{"compound": "hydroxylated m-ZrO2(-111) with 4.5 bridging OH/nm²", "system": "reaction [C5H13O2Si]* + Ru(tmm)(CO)3 → [C5H13O2Si]Ru(tmm)(CO)2* + CO (Ru(tmm)(CO)3 = tricarbonyl(trimethylenemethane)ruthenium) at a full inhibitor layer of trimethoxy(propyl)silane (bound by Si(nPr)(OMe)3 + H* → SiC5H13O2* + CH4O; 2.3 per nm²), less one molecule per cell,, supercell area 1.33 nm², p_gas = 10 Pa", "method": "transition-state theory on rev-vdW-DF2//r2SCAN+rVV10", "remark": "not checked against measurements; from a constrained structure, not a true saddle; the final products' energy is unknown; with estimated vibrations", "log10 of the net rate per site in s⁻¹, ignoring competing reactions (150 °C)": -33.6, "log10 of the net rate per site in s⁻¹, ignoring competing reactions (250 °C)": -27.2, "log10 of the net rate per site in s⁻¹, ignoring competing reactions (350 °C)": -22.8}
{"compound": "anatase-type TiO2 containing 2 interstitial H and 1 Ti-site Be for every 16 formula units", "system": "space group P1, lowest-energy configuration sampled, fully relaxed at zero pressure, a ≤ b in the parent anatase frame, single domain, strain held fixed, 0 K", "method": "r2SCAN+rVV10 with PBEsol's Born charges and ε∞", "remark": "this method missed its lab check", "mean static permittivity": 44.7, "static permittivity along a": 50.0, "static permittivity along b": 58.7, "static permittivity along c": 25.4}
{"compound": "RuCl4* + AlH2* → AlH2Cl* + RuCl3* on RuAl(100) (Al termination)", "method": "harmonic transition-state theory on rev-vdW-DF2", "remark": "this method missed its lab check on barriers", "log10 of the forward rate constant in s⁻¹ (200 °C, per site at unit coverages)": 5.0, "log10 of the forward rate constant in s⁻¹ (300 °C, per site at unit coverages)": 6.3, "log10 of the forward rate constant in s⁻¹ (400 °C, per site at unit coverages)": 7.3}
{"compound": "gaseous RhCp(CNMe)", "system": "name: (cyclopentadienyl)(methyl isocyanide)rhodium", "method": "ωB97M-V//ωB97X-D3(BJ)", "remark": "a ground state's spin is unsure", "ground-state spin multiplicity": 3}
{"compound": "reaction N2* → 2 N* on Al-terminated θ-CuAl2(001)", "method": "harmonic transition-state theory on RPBE//rev-vdW-DF2", "log10 of the backward rate constant in s⁻¹ (300 °C, per site at unit coverages)": -15.9, "log10 of the reaction probability per collision from the gas (300 °C)": -12.9}
{"compound": "4H hexagonal PbHfO3", "system": "stress-free", "method": "r2SCAN+rVV10", "remark": "not checked against measurements; the 4H hexagonal cell's phonons weren't tested", "energy relative to the perovskite phase [meV per formula unit]": 484.2}
{"compound": "H interstitial in 1:2:1 (In:Ga:Zn) amorphous In-Ga-Zn oxide", "system": "number of atoms: 171, sample index: 7, Fermi level: CBM, reference: ½H2", "method": "HISS", "remark": "a learned potential made the glass; the activation energy is too high, to judge by measurements", "lowest formation energy plus long-range migration barrier (charge +1) [eV]": 0.98}
{"compound": "isolated system of one neutral selenium atom and one neutral barium atom", "system": "lowest-energy state found, zero impact parameter, as a function of c.m. collision energy", "method": "scalar-relativistic CCSD(T)", "remark": "not checked against measurements", "distance of closest approach (at 1 eV) [Å]": 2.058, "distance of closest approach (at 3 eV) [Å]": 1.974, "distance of closest approach (at 10 eV) [Å]": 1.789, "distance of closest approach (at 30 eV) [Å]": 1.536, "distance of closest approach (at 100 eV) [Å]": 1.223, "distance of closest approach (at 300 eV) [Å]": 0.939}
{"compound": "a-In-Zn-O (cation ratio In:Zn = 1:2)", "system": "O atom (of a hydroxyl; neighbours Zn at 1.98 Å (which has 4 O), Zn at 2.12 Å (4 O), In at 2.57 Å (6 O); H at 0.973 Å; 0.97 Å from the defect) at interstitial H (charge -1; as a hydroxyl; nearest metals Zn at 2.5 Å, Zn at 2.5 Å, Zn at 2.7 Å, In at 2.9 Å and Zn at 3.1 Å)", "method": "r²SCAN", "remark": "not checked against measurements; a learned potential made the glass; it may ionize in a larger cell; metals trap two of the electrons, and in HSE06 such forms are almost never as stable as charge +1; includes a lasting rearrangement of the glass; without the cell's charged background, about 0.2 eV higher per unit of positive charge; with the core hole its sign may differ", "initial-state O 1s binding-energy shift (relative to its element's mean in the defect-free film) [eV]": 0.99, "initial-state O 1s binding-energy shift (relative to the same atom without the defect) [eV]": 1.00}
{"compound": "amorphous In-Ga-Zn oxide (In:Ga:Zn = 1:1:2)", "system": "O atom (bonded to 2 In and 2 Zn; 3.07 Å from the defect) at an O vacancy (charge +2; the missing O was bonded to 1 In and 3 Zn; nearest metals In at 2.1 Å, Zn at 2.3 Å, Zn at 2.5 Å, Zn at 2.8 Å and Ga at 3.4 Å)", "method": "r²SCAN", "remark": "such values missed their lab check; a learned potential made the glass", "quadrupole coupling C_Q of ¹⁷O [MHz]": -2.79, "field-gradient asymmetry η": 0.79}
{"compound": "SF6/fluorinated rutile-TiO2(110) (F_t 5.2 nm⁻², F_br 5.2 nm⁻²)", "system": "undissociated, 0.87 molecules/nm²", "method": "r2SCAN+rVV10", "remark": "not checked against measurements; depends on the slab's thickness; the surface is metastable, as it has a lower form", "adsorption energy (negative if bound) [eV]": -0.27}
{"compound": "tetragonal Hf2 In1 Pd2", "space_group": "P4/mbm", "method": "r²SCAN", "remark": "not checked against measurements; the lattice has imaginary phonons at 295 K in one or more functionals", "share of the Fermi surface area (open sheets) [%]": 84, "share of the Fermi surface area (closed hole pockets) [%]": 16}
{"compound": "substitutional chlorine impurity (Cl_O) in amorphous In-Ga-Zn-O of composition In:Ga:Zn = 10:1:1", "system": "EF = E_CBM, μ referenced to ½Cl2 and ½O2", "method": "DD-PBE0", "remark": "a learned potential made the glass; not checked against measurements; some sites trap no further electrons", "standard deviation over sites of the formation energy (charge +1) [eV]": 0.65}
{"compound": "the gas-phase reaction Al(tBu)Cl2 → AlHCl2 + Me2C=CH2", "method": "ωB97M-V//PBE0-D3(BJ)", "remark": "not checked against measurements", "reaction enthalpy at 298 K [kJ/mol]": 97.5, "Gibbs energy of reaction at 298 K and 1 bar [kJ/mol]": 53, "Gibbs energy of reaction at 500 K and 1 bar [kJ/mol]": 20, "Gibbs energy of reaction at 700 K and 1 bar [kJ/mol]": -12}
{"compound": "As_2O≡Ga• centre near the interface of Al2O3 on cation-terminated In0.5Ga0.5As(001)", "system": "0.5 Å into the In0.5Ga0.5As from interface 2, the lower cation-terminated (001) face of In0.5Ga0.5As against Al2O3, total charge 0, reaction: Ga-H + HF → Ga-F + H2", "method": "r²SCAN", "remark": "one path at one site in one model; not checked against measurements", "forward barrier [eV]": 0.12, "reverse barrier [eV]": 0.80, "reaction energy (final less initial state) [eV]": -0.68}
{"compound": "the gas-phase dissociative ionization e⁻ + CoI3 → CoI2 + I⁺ + 2 e⁻", "method": "r2SCAN-D4//ωB97X-D3(BJ)", "remark": "not checked against measurements; includes a large, rough spin-orbit shift", "thermochemical threshold energy at 0 K [eV]": 11.96}
{"compound": "Cu(111) with adsorbed CH3CH(CH3)OH", "method": "rev-vdW-DF2", "longest C-C bond length within the adsorbate [Å]": 1.52, "C-O bond length within the adsorbate [Å]": 1.46}
{"compound": "gaseous SnMe3(vinyl)", "system": "name: trimethyl(vinyl)tin", "method": "ωB97X-D3(BJ)", "shortest Sn-C distance (center to ligand) [Å]": 2.125, "longest Sn-C distance (center to ligand) [Å]": 2.134, "smallest C-Sn-C angle [degrees]": 107, "largest C-Sn-C angle [degrees]": 110}
{"compound": "Si:HfO2 in the antipolar Pbca phase, 6.25 cation% Si", "system": "0% biaxial strain relative to the polar phase's (111) plane, lowest-energy orientation for this phase, one Hf30Si2O64 SQS cell", "method": "r²SCAN", "remark": "not checked against measurements", "shortest edge of the pseudocubic cell [Å]": 5.002, "middle edge of the pseudocubic cell [Å]": 5.049, "longest edge of the pseudocubic cell [Å]": 5.217}
{"compound": "Ge(111) surface with every top-layer Ge atom singly H-terminated", "system": "reaction Ge-H* + SiMe3(NMe2) → Ge-SiMe3* + HNMe2 (ligand exchange on a hydrogen-ended surface), 1.25 nm² supercell", "method": "r2SCAN+rVV10", "remark": "not checked against measurements", "adsorption energy before reaction (negative if bound) [eV]": -0.40, "reaction energy (from the separated reactants to the separated products) [eV]": -0.03, "reaction energy (from the separated reactants to the adsorbed products, before desorption) [eV]": -0.36, "desorption energy of the gaseous product [eV]": 0.33}
{"compound": "RP-phase Ca2HfO4", "system": "Pbca (No. 61), (001) film strained biaxially by 0%, axes of the Ruddlesden-Popper aristotype cell, a ≤ b", "method": "PBEsol on r2SCAN+rVV10 geometries", "remark": "not checked against measurements", "mean Born effective charge of O along a [e]": -2.54, "mean Born effective charge of O along b [e]": -2.54, "mean Born effective charge of O along c [e]": -2.46}
{"compound": "transition state of the gas-phase ligand exchange InCp + Al(CH3)3 → In(CH3) + Al(CH3)2Cp", "system": "S = 0 pathway", "method": "ωB97X-D3(BJ)", "In-C distance (breaking bond) [Å]": 3.87, "In-C Mayer bond order (breaking bond)": 0.00, "Al-C distance (breaking bond) [Å]": 4.09, "Al-C Mayer bond order (breaking bond)": 0.00, "In-C distance (forming bond) [Å]": 2.22, "In-C Mayer bond order (forming bond)": 0.97}
{"compound": "amorphous 2:1:2 indium-gallium-zinc oxide", "system": "O atom (bonded to 1 In and 3 Zn; 2.58 Å from the defect) at interstitial H (charge -1; as H on metal; nearest metals Zn at 1.5 Å, Zn at 1.9 Å, Zn at 2.3 Å, In at 2.7 Å and Zn at 3.3 Å)", "method": "r²SCAN", "remark": "not checked against measurements; a learned potential made the glass; usually not the lowest form at this charge; includes a lasting rearrangement of the glass; without the cell's charged background, about 0.2 eV higher per unit of positive charge; with the core hole its sign may differ", "initial-state O 1s binding-energy shift (relative to its element's mean in the defect-free film) [eV]": -0.48, "initial-state O 1s binding-energy shift (relative to the same atom without the defect) [eV]": -0.39}
{"compound": "B-tantala", "space_group": "C2/c", "system": "Fe_i", "method": "HSE06", "remark": "a lower state may be missing; less sure for a partly filled d or f shell; the host's gap is unsure; this method missed its lab check", "transition level above valence band (+3/+2) [eV]": 2.59, "transition level below conduction band (+3/+2) [eV]": 2.17, "transition level above valence band (+2/+1) [eV]": 4.22, "transition level below conduction band (+2/+1) [eV]": 0.54, "transition level above valence band (+1/0) [eV]": 4.49, "transition level below conduction band (+1/0) [eV]": 0.27}
{"compound": "monoclinic InGaZnO4 (IGZO)", "space_group": "P2/m", "system": "Sn_In–N_O complex, cation-ordered structure, lowest-energy configuration for each charge state", "method": "r²SCAN", "remark": "the pair may not be bound; the supercell may bias an open shell's anisotropy; not checked against measurements", "lowest principal value of the elastic dipole (positive if it expands the crystal) (charge +1, Fermi level at the valence band top) [eV]": -1.6, "middle principal value of the elastic dipole (positive if it expands the crystal) (charge +1, Fermi level at the valence band top) [eV]": 0.9, "highest principal value of the elastic dipole (positive if it expands the crystal) (charge +1, Fermi level at the valence band top) [eV]": 7.1}
{"compound": "loss of one H atom from adsorbed CH3NCH to the Mo(111) surface, leaving CH3NC* and H*", "method": "RPBE//rev-vdW-DF2", "remark": "not checked against measurements", "reaction energy (each species adsorbed separately) [eV]": -0.42}
{"compound": "gas-phase dissociative electron attachment e⁻ + Hf(NMe2)(OH) → Hf(OH) + NMe2⁻", "method": "PBE0-D3(BJ)//ωB97X-D3(BJ)", "remark": "not checked against measurements", "thermochemical threshold energy at 0 K [eV]": 3.41}
{"compound": "AlN (aluminum nitride)", "system": "Ir_Al, lowest-energy configuration for each charge state", "method": "DD-r2SCAN", "remark": "not checked against measurements", "lowest principal value of the elastic dipole (positive if it expands the crystal) (charge +2, Fermi level at the valence band top) [eV]": 1.6, "middle principal value of the elastic dipole (positive if it expands the crystal) (charge +2, Fermi level at the valence band top) [eV]": 1.6, "highest principal value of the elastic dipole (positive if it expands the crystal) (charge +2, Fermi level at the valence band top) [eV]": 13.1}
{"compound": "Ir(211) with adsorbed CO2", "method": "detailed balance with unit sticking on optB88-vdW//rev-vdW-DF2", "remark": "the same calculation in rev-vdW-DF2 missed its lab check on binding energies", "log10 of the desorption rate constant in s⁻¹ (200 °C)": 9.3, "log10 of the desorption rate constant in s⁻¹ (300 °C)": 10.3, "log10 of the desorption rate constant in s⁻¹ (400 °C)": 11.1}
{"compound": "the first transition state in the aqueous cleavage of the Si-O bond of Si(OSi(OH)3)F2-OSi(OH)3 (a cluster model of SiO2) by HF", "system": "3 further explicit waters, etchant at 1 mol/L, associative path; at this point: Si-F forms and H transfer", "method": "ωB97M-V/SMD//B3LYP-D4", "Si-O Wiberg bond order (bond to the leaving group)": 0.72, "intrinsic atomic orbital charge on the central Si [e]": 2.04, "intrinsic atomic orbital charge on the leaving O [e]": -1.01, "Si-F Wiberg bond order (forming bond)": 0.19}
{"compound": "Σ3 asymmetric tilt grain boundary in face-centred cubic aluminum that joins an (33-1) plane to an (1 1 13) plane about the [1-10] tilt axis", "method": "r²SCAN", "remark": "this method missed its lab check; a lower structure may exist", "grain boundary energy [J/m²]": 0.44, "excess volume per area [Å]": 0.27}
{"compound": "third transition state of the Si-Sn cleavage reaction in the aqueous etching of SiGeSn by HF (modeled with the Si(OH)3-SnH3 cluster)", "system": "3 further explicit waters, etchant at 1 mol/L, associative path; at this point: H transfer", "method": "ωB97M-V/SMD//B3LYP-D4", "intrinsic atomic orbital charge on the central Si [e]": 2.00, "intrinsic atomic orbital charge on the leaving Sn [e]": 0.14}